{"formula": "InGaZnO4 in a low-density amorphous state at 4.75 g/cm³", "case": "In atom (bonded to 5 O at 2.06 to 2.23 Å), melt-quench model no. 2, without defects", "xc": "LAK on r2SCAN geometries", "remark": "such values missed their lab check, which had only other elements; a learned potential made the glass", "¹¹⁵In quadrupole coupling C_Q (eQV_zz/h) [MHz]": -160}
{"formula": "a-InGaZnO (In:Ga:Zn = 5:1:3)", "case": "In atom (bonded to 6 O at 2.17 to 2.34 Å), melt-quench model no. 4, without defects", "xc": "DFT-r2SCAN", "remark": "such values missed their lab check, which had only other elements; a learned potential made the glass", "¹¹⁵In quadrupole coupling C_Q (eQV_zz/h) [MHz]": 105, "EFG asymmetry parameter η": 0.77}
{"formula": "amorphous In-Ga oxide (In:Ga = 1:1)", "case": "In atom (bonded to 6 O at 2.16 to 2.33 Å), defect-free, quenched sample 2", "xc": "LAK on r2SCAN geometries", "remark": "such values missed their lab check, which had only other elements; a learned potential made the glass", "¹¹⁵In quadrupole coupling C_Q (eQV_zz/h) [MHz]": 42}
{"formula": "amorphous In-Ga-Zn oxide (In:Ga:Zn = 2:1:1)", "case": "In atom (with a share of the trapped electrons; neighbours O at 2.11, 2.22, 2.23 and 2.42 Å; nearest metal Zn at 2.56 Å; 2.94 Å from the defect) at an O vacancy holding one H (charge -1; as H on metal; the missing O was bonded to 2 In and 2 Zn; nearest metals Zn at 1.5 Å, Zn at 2.1 Å, In at 2.5 Å, In at 2.5 Å and In at 2.9 Å)", "xc": "LAK on r2SCAN geometries", "remark": "such values missed their lab check, which had only other elements; a learned potential made the glass; it may ionize in a larger cell; metals trap two of the electrons, and in HSE06 such forms are almost never as stable as charge +1; includes a lasting rearrangement of the glass", "¹¹⁵In quadrupole coupling C_Q (eQV_zz/h) [MHz]": 377, "EFG asymmetry parameter η": 0.60}
{"formula": "amorphous In-Ga-O with In:Ga = 3:1", "case": "In atom (bonded to 6 O; 3.80 Å from the defect) at an O vacancy holding two H (charge 0; as two H on metals; the missing O was bonded to 3 In; nearest metals In at 1.9 Å, In at 2.1 Å, In at 2.1 Å, In at 3.7 Å and In at 3.7 Å)", "xc": "LAK on r2SCAN geometries", "remark": "such values missed their lab check, which had only other elements; a learned potential made the glass", "¹¹⁵In quadrupole coupling C_Q (eQV_zz/h) [MHz]": 200}
{"formula": "amorphous In-Ga-Zn oxide (In:Ga:Zn = 10:1:1)", "case": "In atom (bonded to 5 O; 2.91 Å from the defect) at interstitial H (charge +1; as a hydroxyl; nearest metals Zn at 2.2 Å, In at 2.5 Å, In at 2.6 Å, In at 2.7 Å and In at 2.9 Å)", "xc": "LAK on r2SCAN geometries", "remark": "such values missed their lab check, which had only other elements; a learned potential made the glass", "¹¹⁵In quadrupole coupling C_Q (eQV_zz/h) [MHz]": 198}
{"formula": "am-In2O3", "case": "In atom (neighbours O at 2.08, 2.13, 2.17 and 2.24 Å; H at 1.89 Å; nearest metal In at 3.17 Å; 1.88 Å from the defect) at an O vacancy holding one H (charge +1; as H on metal; the missing O was bonded to 3 In; nearest metals In at 1.9 Å, In at 2.0 Å, In at 2.9 Å, In at 3.6 Å and In at 3.7 Å)", "xc": "HSE06 on r2SCAN geometries", "remark": "such values missed their lab check, which had only other elements; a learned potential made the glass", "¹¹⁵In quadrupole coupling C_Q (eQV_zz/h) [MHz]": -68, "EFG asymmetry parameter η": 0.33}
{"formula": "a-InGaZnO (In:Ga:Zn = 3:2:1)", "case": "In atom (bonded to 4 O; to 5 O without the defect; 2.74 Å from the defect) at an O vacancy holding two H (charge +2; as one H on metal and a hydroxyl; the missing O was bonded to 2 In, 1 Ga and 1 Zn; nearest metals Ga at 1.9 Å, Zn at 2.4 Å, In at 2.7 Å, In at 3.0 Å and In at 3.7 Å)", "xc": "DFT-r2SCAN", "remark": "such values missed their lab check, which had only other elements; a learned potential made the glass", "¹¹⁵In quadrupole coupling C_Q (eQV_zz/h) [MHz]": -405, "EFG asymmetry parameter η": 0.36}
{"formula": "a-InGaZnO (In:Ga:Zn = 3:1:1)", "case": "In atom (bonded to 5 O; 3.78 Å from the defect) at an O vacancy holding two H (charge 0; as two H on metals; the missing O was bonded to 2 In and 2 Zn; nearest metals Zn at 1.9 Å, In at 2.2 Å, Zn at 2.5 Å, In at 2.5 Å and Zn at 3.0 Å)", "xc": "HSE06 on r2SCAN geometries", "remark": "such values missed their lab check, which had only other elements; a learned potential made the glass", "¹¹⁵In quadrupole coupling C_Q (eQV_zz/h) [MHz]": 310}
{"formula": "a-InGaZnO (In:Ga:Zn = 1:1:2)", "case": "In atom (bonded to 6 O at 2.10 to 2.28 Å) (the higher in coupling of 2 such), melt-quench model no. 6, without defects", "xc": "r2SCAN with semicore states", "remark": "such values missed their lab check, which had only other elements; a learned potential made the glass", "¹¹⁵In quadrupole coupling C_Q (eQV_zz/h) [MHz]": 98}
{"formula": "a-InGaZnO (In:Ga:Zn = 2:2:1)", "case": "In atom (bonded to 6 O at 2.08 to 2.36 Å), melt-quench model no. 3, without defects", "xc": "LAK on r2SCAN geometries", "remark": "such values missed their lab check, which had only other elements; a learned potential made the glass", "¹¹⁵In quadrupole coupling C_Q (eQV_zz/h) [MHz]": 161}
{"formula": "amorphous In-Ga-Zn oxide (In:Ga:Zn = 2:1:2)", "case": "In atom (bonded to 6 O; to 5 O without the defect; 3.17 Å from the defect) at interstitial H (charge -1; as H on metal; nearest metals Ga at 1.7 Å, In at 1.9 Å, In at 3.0 Å, Ga at 3.0 Å and In at 3.2 Å)", "xc": "LAK on r2SCAN geometries", "remark": "such values missed their lab check, which had only other elements; a learned potential made the glass; usually not the lowest form at this charge", "¹¹⁵In quadrupole coupling C_Q (eQV_zz/h) [MHz]": -240}
{"formula": "amorphous In-Ga-O with In:Ga = 2:1", "case": "In atom (bonded to 5 O at 2.06 to 2.20 Å), melt-quench model no. 2, without defects", "xc": "DFT-r2SCAN", "remark": "such values missed their lab check, which had only other elements; a learned potential made the glass", "¹¹⁵In quadrupole coupling C_Q (eQV_zz/h) [MHz]": 177, "EFG asymmetry parameter η": 0.56}
{"formula": "a-InGaZnO (In:Ga:Zn = 4:2:3)", "case": "In atom (bonded to 5 O and 1 H; to 6 O without the defect; 2.27 Å from the defect) at an O vacancy holding one H (charge -1; as H on metal; the missing O was bonded to 3 In and 1 Zn; nearest metals In at 2.2 Å, In at 2.2 Å, Zn at 2.3 Å, In at 2.3 Å and Ga at 3.2 Å)", "xc": "HSE06 on r2SCAN geometries", "remark": "such values missed their lab check, which had only other elements; a learned potential made the glass; it may ionize in a larger cell; metals trap two of the electrons, and in HSE06 such forms are almost never as stable as charge +1; the sign means little, as η is near 1", "¹¹⁵In quadrupole coupling C_Q (eQV_zz/h) [MHz]": -156}
{"formula": "a-InGaZnO (In:Ga:Zn = 4:1:1)", "case": "In atom (bonded to 5 O at 2.00 to 2.25 Å), melt-quench model no. 3, without defects", "xc": "LAK on r2SCAN geometries", "remark": "such values missed their lab check, which had only other elements; a learned potential made the glass; the sign means little, as η is near 1", "¹¹⁵In quadrupole coupling C_Q (eQV_zz/h) [MHz]": -157}
{"formula": "a-InGaZnO (In:Ga:Zn = 5:1:6)", "case": "In atom (bonded to 6 O; 2.73 Å from the defect) at interstitial H (charge +1; as a hydroxyl; nearest metals Zn at 2.6 Å, In at 2.7 Å, In at 2.7 Å, In at 2.9 Å and Zn at 2.9 Å)", "xc": "LAK on r2SCAN geometries", "remark": "such values missed their lab check, which had only other elements; a learned potential made the glass", "¹¹⁵In quadrupole coupling C_Q (eQV_zz/h) [MHz]": -190}